BeTe [P42/mnm]; DFT (r2SCAN); calculated smallest direct gap 2.592 eV; vs experimental value: BeTe (zinc blende, F-43m): smallest direct gap 4.1 eV (300 K, optical reflection)
Hf2NS [P63/mmc, hexagonal]; hybrid DFT (HSE06) (remark: doubtful: it includes the strain energy of another functional's geometry); formation energy -1.6 eV per atom